{"formula": "KCO2F", "sg": "P-421m", "xc": "r2SCAN", "magnetization M [μB/atom]": 0.00}
{"formula": "orthorhombic Sr₂ScGaO₅", "xc": "PBE", "magnetization M [μB/atom]": 0.00}
{"formula": "Rb3IrO4", "sg": "Pmn21", "xc": "PBE", "magnetization M [μB/atom]": 0.00}
{"formula": "rubidium germyl", "sg": "R3m", "xc": "r2SCAN+rVV10", "magnetization M [μB/atom]": 0.00}
{"formula": "Na2FeTeO6", "sg": "C2", "xc": "r2SCAN+U", "magnetization M [μB/atom]": 0.30}
{"formula": "UNpFeB₆", "sg": "Pbam", "xc": "r2SCAN", "magnetization M [μB/atom]": 0.60}
{"formula": "CoMn2F6", "sg": "C2/m", "xc": "r2SCAN+U", "magnetization M [μB/atom]": 0.78}
{"formula": "ScHf₂V₃Al₃", "sg": "R3̄m", "xc": "r2SCAN", "magnetization M [μB/atom]": 0.00}
{"formula": "Na2PdH3", "sg": "Immm", "xc": "r2SCANh", "magnetization M [μB/atom]": 0.00}
{"formula": "PbHg₄F₆", "sg": "P4/nmm", "xc": "r2SCAN", "magnetization M [μB/atom]": 0.00}
{"formula": "Ta₂TeSe₃", "sg": "P6₃mc", "xc": "optB86b-vdW", "magnetization M [μB/atom]": 0.00}
{"formula": "TlYSn₂S₄", "sg": "R3̄m", "xc": "r2SCAN", "magnetization M [μB/atom]": 0.00}
{"formula": "Li2Al2SeS3", "sg": "Pc", "xc": "r2SCAN+rVV10", "magnetization M [μB/atom]": 0.00}
{"formula": "Ba4Nb2WMoO12", "sg": "I41/amd", "xc": "r2SCAN", "magnetization M [μB/atom]": 0.00}
{"formula": "Mg", "sg": "I4/mmm", "xc": "r2SCAN", "magnetization M [μB/atom]": 0.00}
{"formula": "Hf3ZrCl4", "sg": "Pm", "xc": "r2SCAN+D4", "magnetization M [μB/atom]": 0.00}
{"formula": "LuBiCd2O6", "sg": "R-3", "xc": "r2SCAN+rVV10", "magnetization M [μB/atom]": 0.00}
{"formula": "Ca2V3O8", "sg": "C2/m", "xc": "r2SCAN+U", "remark": "the magnetic order is undecided", "magnetization M [μB/atom]": 0.23}
{"formula": "BaSrTiGeO6", "sg": "R3m", "xc": "r2SCAN", "magnetization M [μB/atom]": 0.00}
{"formula": "cobalt(III) oxyhydroxide", "sg": "P2₁/c", "xc": "r2SCAN+rVV10", "magnetization M [μB/atom]": 0.00}
{"formula": "B2 europium monotelluride", "xc": "r2SCAN", "magnetization M [μB/atom]": 3.50}
{"formula": "Cs₂As₄O₇", "sg": "C2", "xc": "r2SCAN", "magnetization M [μB/atom]": 0.00}
{"formula": "KIOF4", "sg": "Pm", "xc": "r2SCAN", "magnetization M [μB/atom]": 0.00}
{"formula": "Ni₆IrCu", "sg": "I4₁/amd", "xc": "r2SCAN", "magnetization M [μB/atom]": 0.57}